Calculated properties

r2SCAN + Landauer transport run on hcp Ru(0001) / 7 B atoms nm⁻² / hcp Ru(0001), listed from the bottom up, close-packed rows parallel (remark: this method missed its lab check on sharp joins of pure metals; an idealized interface) finished: specific resistance = 0.511 fΩ m², mean electron reflectivity = 46.4 %, Landauer conductance per unit area = 0.9093 ×10¹⁵ S/m²
r2SCAN run on amorphous InGaZnO4 (cooled at 270 K/ps), In atom (with a share of the trapped electrons; neighbours O at 2.12, 2.23, 2.38 and 2.51 Å; nearest metal Zn at 2.80 Å; 2.46 Å from the defect) at interstitial H (charge -1; as a hydroxyl; nearest metals Ga at 2.4 Å, In at 2.5 Å, Zn at 2.6 Å, In at 2.7 Å and Zn at 2.7 Å) (remark: a learned potential made the glass; it may ionize in a larger cell; metals trap two of the electrons, and in HSE06 such forms are almost never as stable as charge +1; includes a lasting rearrangement of the glass) finished: sphere-projected s population difference for the same atom (defective minus defect-free) = 0.21